First-principles data

We ran DFT-r2SCAN on the (10-11) surface of Y5Ge3 [P63/mcm] and found that its surface energy is 1.4 J/m².
We ran DFT-r2SCAN on the (110) surface of Sr3Ni2H9 [I4/mmm] and found that its surface energy is 0.7 J/m².
When the (10-12) surface of C6O3N6 [P63/m] is calculated with r2SCAN+D4, the surface energy is 0.1 J/m².
We ran DFT-r2SCAN on V<sub>2</sub>CP MAX phase(10-10) [P6<sub>3</sub>/mmc] and found that its surface energy is 1.9 J/m².
We ran r2SCAN+rVV10 on C<sub>22</sub>H<sub>4</sub>O<sub>2</sub>F<sub>8</sub>(011) [P-1] and found that its surface energy is 0.1 J/m².
When Hf1 Nb14 Ta1(010) [Cmmm] is calculated with DFT-r2SCAN, the surface energy is 2.2 J/m².
We ran DFT-r2SCAN on the (12-32) surface of Th2Mn2Co15 [R-3m] and found that its surface energy is 2.2 J/m².
When H3 I1 O1(11-20) [R3m] is calculated with r2SCAN+rVV10, the surface energy is 0.2 J/m².
When Pb1 Pd1 Zr1(10-13) [P6<sub>3</sub>/mmc] is calculated with DFT-r2SCAN, the surface energy is 1.1 J/m².
We ran DFT-r2SCAN on Co4 Fe1 Ni7(122) [P-1] and found that its surface energy is 2.2 J/m².
When tribarium diarsenate(01-15) [R-3m] is calculated with DFT-r2SCAN, the surface energy is 0.7 J/m².
We ran DFT-r2SCAN on Co4 Ni1 Zr5(203) [P4/mmm] and found that its surface energy is 2.3 J/m².
When the (021) surface of ZrNiZn4 [Cmcm] (no spin) is calculated with DFT-r2SCAN, the surface energy is 1.5 J/m².
We ran DFT-r2SCAN on Cu1 Hf1 Si1(112) [Pnma] and found that its surface energy is 2.0 J/m².
We ran DFT-r2SCAN on Al1 Mn2(103) [I4/mmm] and found that its surface energy is 1.5 J/m².
When Bi2 O5 Ti1(110) [Cmc2<sub>1</sub>] is calculated with DFT-r2SCAN, the surface energy is 0.8 J/m².